hexagonal SrLi2 (space group P6/mmm, No. 191); DFT-r2SCAN; N(E) within ~0.2 eV of E_F: 0.670 states/eV per atom; ⟨v_F⟩: 5.908 10⁵ m/s; intraband plasma frequency ω_p (isotropic average): 4.769 eV; basal-plane Drude plasma energy ħω_p: 5.042 eV; intraband plasma frequency ω_p (E ∥ c): 4.171 eV; direction-averaged ρλ: 15.01 10⁻¹⁶ Ω m²